Simulation summary

(101) V5Cr4Ni surface [P4/mmm], 11.3 Å film
functional: DFT (PBEsol)
average DOS within approximately ±0.2 eV of the Fermi level: 1.105 states/eV per atom

SrAuSi [P63/mmc], neutral vacant silicon site (Vac_Si), 24-atom cell, from the pure elements
functional: r2SCAN meta-GGA
defect formation enthalpy ΔHf: 1.09 eV